At the LDA level, ClTl (F$\bar{4}$3m, no. 216) shows an energy relative to the rock-salt phase of 158.6 meV atom⁻¹. According to PBEsol, LiNaO (P4/nmm, no. 129) (under biaxial strain of -0.8% in the (001) plane) has an out-of-plane strain ε$_{⊥}$ for the (001) orientation of 0.608 %. According to PBEsol, GeN$_{4}$Sn$_{2}$ (P2$_{1}$/m, no. 11) (+1% uniaxial deformation along [001]) has a calculated band gap of 0.51 eV. At the PBEsol level, ordered SrHf$_{0.5}$Ti$_{0.5}$O$_{3}$ (Amm2, no. 38) (under biaxial strain of +3% in the (001) plane) shows a strain energy of 21.84 meV atom⁻¹ and a half-trace of the in-plane stress tensor (compression negative) of 8.612 GPa. According to LDA, C$_{4}$Fe$_{3}$Ru (R3, no. 146) (remark: doubtful: the gap is so narrow that the bands may be inverted) has a m$_{e}$* of 1.26 m0. At the PW91 level, rock salt LaN shows a G$_{VRH}$ of 71.42 GPa, a modulus of elasticity (Hill average) of 179.4 GPa, an elastic tensor component C$_{11}$ of 209.6 GPa, an elastic tensor component C$_{12}$ of 79.08 GPa, an elastic tensor component C$_{44}$ of 75.84 GPa and a ν (Hill average) of 0.256. At the LAK level, CaHf$_{2}$O$_{6}$Pb (Pmm2, no. 25) shows a ΔH$_{f}$ of -3.30 eV per atom. According to rVV10, Mn$_{2}$Pb$_{2}$Te$_{5}$ (P$\bar{3}$m1, no. 164) has a ΔH$_{f}$ of -0.16 eV per atom.